{"compound": "D03 Co3Fe", "method": "r2SCAN", "bulk modulus K [GPa]": 204}
{"compound": "NaBH4", "space_group": "F-43m", "method": "r2SCAN", "bulk modulus K [GPa]": 17, "experiment": "NaBH4 (Fm-3m): bulk modulus = 15 GPa"}
{"compound": "Li2AuSn", "space_group": "F-43m", "method": "r2SCAN", "bulk modulus K [GPa]": 65}
{"compound": "YCoB4", "space_group": "Cmmm", "method": "r2SCAN", "bulk modulus K [GPa]": 192}
{"compound": "FeTa4P", "space_group": "P4/mcc", "system": "spin-restricted", "method": "r2SCAN", "bulk modulus K [GPa]": 231}
{"compound": "Rh2PbBi", "space_group": "P-6m2", "method": "r2SCAN", "bulk modulus K [GPa]": 127}
{"compound": "W11Pr4Ra9O48", "space_group": "P-4", "method": "r2SCAN", "bulk modulus K [GPa]": 69}
{"compound": "V3Cr2C2H4", "space_group": "I4/mmm", "system": "spin-restricted", "method": "PBE", "bulk modulus K [GPa]": 227}
{"compound": "AlCuLu", "space_group": "P-62m", "method": "r2SCAN", "bulk modulus K [GPa]": 97}
{"compound": "GaBe2PTe2", "space_group": "P63mc", "method": "r2SCAN", "bulk modulus K [GPa]": 67}
{"compound": "NiAs-type RhBi", "space_group": "P63/mmc", "method": "r2SCAN", "bulk modulus K [GPa]": 128}
{"compound": "ZrLu2S4", "space_group": "P2/m", "method": "r2SCAN", "bulk modulus K [GPa]": 83}
{"compound": "Re2Os2N", "space_group": "P63/mmc", "method": "r2SCAN", "bulk modulus K [GPa]": 420}
{"compound": "TiCuRbTe3", "space_group": "P21/m", "method": "r2SCAN+rVV10", "bulk modulus K [GPa]": 28}
{"compound": "GaV2N MAX phase", "system": "spin-restricted", "method": "r2SCAN", "bulk modulus K [GPa]": 185}
{"compound": "Co6W7", "space_group": "R-3m", "method": "PBE", "bulk modulus K [GPa]": 297}
{"compound": "Ag2Mg2EuBa", "space_group": "Pmn21", "method": "PBE", "bulk modulus K [GPa]": 30}
{"compound": "BaH3BO4", "space_group": "P21", "method": "r2SCAN+rVV10", "bulk modulus K [GPa]": 62}
{"compound": "CdSbO2F", "space_group": "Pnma", "method": "r2SCAN", "bulk modulus K [GPa]": 64}
{"compound": "ZrPd2Zn", "space_group": "Fm-3m", "method": "PBE", "bulk modulus K [GPa]": 142}
{"compound": "HgRbCl3", "space_group": "Pm-3m", "method": "r2SCAN+rVV10", "bulk modulus K [GPa]": 37}
{"compound": "Na3YCl6", "space_group": "R-3", "method": "PBE", "bulk modulus K [GPa]": 15}
{"compound": "Cr3C", "space_group": "Pnma", "method": "r2SCAN", "bulk modulus K [GPa]": 194}
{"compound": "Re3V3Si2B", "space_group": "P-62m", "method": "r2SCAN", "bulk modulus K [GPa]": 278}